Calculated properties

| crystal | symmetry | system | expt. | method | result |
|---|---|---|---|---|---|
| Cu2CdSiS4 | Pmn21 | at 5 GPa | Cu2CdSiS4 (wurtz-stannite, Pmn21) at ambient pressure: band gap = 2.45 eV (300 K, indirect) | hybrid DFT (HSE06) | computed bandgap energy 2.59 eV |
| As<sub>2</sub>Cr | No. 58 | 90° spin spiral | - | vdW-DF-cx | magnetic moment per atom 0.00 μB per atom |
| I<sub>2</sub>Yb | No. 58 | +3.6% shear deformation between [001] and [100] | - | EV93 | photon energy at which the absorption coefficient reaches 10 μm⁻¹ 5.044 eV; optical reflectivity at a wavelength of 589 nm 11.30 %; refractive index at a wavelength of 589 nm 2.013; Im(ñ) at 589 nm 0.000; refractive index at a wavelength of 193 nm 2.393; Im(ñ) at 193 nm 1.603 |
| Co<sub>7</sub>Fe | No. 47 | - | - | MEAM (force field) | bulk modulus K 198 GPa |